formula	functional	remark	hopping rate per path in the easiest direction at 25 °C [s⁻¹]	hopping rate per path in the easiest direction at 100 °C [s⁻¹]	hopping rate per path in the easiest direction at 250 °C [s⁻¹]	hopping rate per path in the easiest direction at 400 °C [s⁻¹]
lone Ag adatom on biaxially stretched single-layer WSe<sub>2</sub> (1.5% tensile strain)	transition-state theory on r2SCAN+rVV10	this method missed its lab check on barriers; only a scale, as the barrier is under 3 kT	6.7e+10	1.1e+11	2e+11	2.8e+11
one Ta adatom on the W(110) surface biaxially compressed by 1.5%	transition-state theory on r2SCAN+rVV10	not checked against measurements	0.83	240	150000	5.4e+06
Ni/Ag(111) (single adatom, 3% biaxial tensile strain)	transition-state theory on PBEsol with r2SCAN+rVV10's prefactor	not checked against measurements; only a scale, as the barrier is under 3 kT	1.4e+11	2.4e+11	4.4e+11	6.2e+11
single W adatom on the Cu_0.75Co_0.25 top layer of Cu(111)	transition-state theory on RPBE	not checked against measurements; the adatom is metastable, as it's lower once it enters or rearranges the surface; the added element's arrangement is assumed; the prefactor is assumed, and may be tenfold off	4.2e-06	0.024	480	130000